When Al(acac)I adsorbed on Al/Cu-terminated η2-CuAl(001) (axes b < c < a) (acac: acetylacetonate) is calculated with rev-vdW-DF2 (remark: this method missed its lab check), the formation energy relative to Al(s), CH4(g), H2O(g), HI(g) and H2(g) is 0.31 eV.

We ran r²SCAN+rVV10//rev-vdW-DF2 on TiCp2 adsorbed on Si/Ti-terminated C54-TiSi2(131) (axes a < b < c) (remark: the same calculation in rev-vdW-DF2 missed its lab check; an adsorbate's ring lies on the surface, and has nearly left its metal) and found that its formation energy relative to Ti(s), CH4(g) and H2(g) is 8.65 eV.